* Ca₂CdSb₂(010) slab (Pnma), 9.2-Å-thick slab: HSE03 IP 4.25 eV
* K2PtSb2 (Cmcm), (100) surface, 13.8 Å film: DFT-HSE06 IP 3.43 eV
* SrCuP (P-6m2), (11-20) surface, 6.1 Å film: DFT-PBEsol IP 3.52 eV
* Cs2In2As2S, (110) film, about 12 Å thick (on the ordered crystal's own axes), with Rb for the outermost Cs: DFT-r2SCAN IP 3.68 eV
* BaSe₂S(100) slab (P-42₁m), 10.6-Å-thick slab: HSE03 IP 5.43 eV
* PbTiO3 (C2/m), (010) surface, 7.6 Å film: SOGGA IP 5.04 eV; vs observed: PbTiO3 (P4mm): ionisation energy 6.9 eV (valence band maximum relative to vacuum)
* cubic BaF₂(110) slab (Fm-3m), 4.3-Å-thick slab: DFT-r2SCAN IP 7.18 eV
* NpSeO₅ (P2₁/m), atomically thin sheet, 2-layer: HISS (remark: doubtful: the result may owe much to the strain of another method's geometry) IP 8.54 eV
* BaAgSbSe₃(001) slab (P2₁/m), 9.0-Å-thick slab: DFT-HSE06 IP 5.82 eV
* Cs₂KIrF₆(110) slab (Fm-3m), 12.8-Å-thick slab: DFT-PBEsol IP 3.74 eV
* Rb₂CaCl₂I₂(100) slab (I4/mmm), 10.6-Å-thick slab: optB88-vdW IP 5.52 eV
* SrCdAsI (R-3m), atomically thin sheet, 1L: rVV10 IP 5.56 eV
* HfGeS(100) slab (P4/nmm), 7.2-Å-thick slab: DFT-HSE06 IP 4.91 eV
* NiAs-type MgSe(10-10) slab, 10.0-Å-thick slab: DFT-PBEsol IP 6.08 eV
* GaF3, (10-10) film, about 7 Å thick: TPSS IP 9.77 eV
* Li₅ReN₄(010) slab (Pmmn), 13.4-Å-thick slab: DFT-PBEsol IP 4.10 eV
* ZnSnAsSb (Cc), (010) surface, 8.6 Å film: DFT-r2SCAN IP 4.91 eV
* Au₄Si, (110) slab, ~8 Å thick, outermost Au replaced by Cu: HISS+SOC IP 4.82 eV
* InGeI₃(110) slab (Cmcm), 8.3-Å-thick slab: vdW-DF3-opt1 IP 5.78 eV
* BaAu2SiSe4 (I222), (001) surface, 4.1 Å film: DFT-HSE06 IP 5.94 eV
* Na2CrF4 (P21/c), (010) surface, 9.4 Å film: vdW-DF-C09 IP 2.81 eV
* Pb₂CdSeTe₂(110) slab (C2/m), 4.2-Å-thick slab: WC IP 4.80 eV
* NaAcTe2, (11-20) film, about 9 Å thick ({110} on the underlying cubic axes): HSEsol IP 4.91 eV
* AsO₂, atomically thin sheet: DFT-PBEsol IP 8.61 eV
* In₃Al₂P₄Sb(11-20) slab (R3m), 8.3-Å-thick slab: DFT-PBEsol IP 5.14 eV
* pseudo-scheelite CsO₄I(001) slab, 21.6-Å-thick slab: HSE03+SOC IP 8.43 eV
* Ga₃Al₂Sb₅(100) slab (C2), 9.7-Å-thick slab: DFT-HSE06 IP 5.13 eV
* Gd₂SCl₄(001) slab (C2/c), 6.8-Å-thick slab: DFT-HSE06 IP 6.14 eV
* post-perovskite MgGeO3 (Cmcm), (110) surface, 5.4 Å film: DFT-r2SCAN IP 6.20 eV
* NaO2Br (P21/c), (010) surface, 5.7 Å film: DFT-HSE06 IP 5.36 eV
* CdCl2-type CdBr₂ (R-3m), atomically thin sheet, 2-layer: PBEsol+D3 IP 7.31 eV
* Cd₂Hg₃S₂Te₃(11-20) slab (R3m), 6.6-Å-thick slab: DFT-PBEsol IP 5.22 eV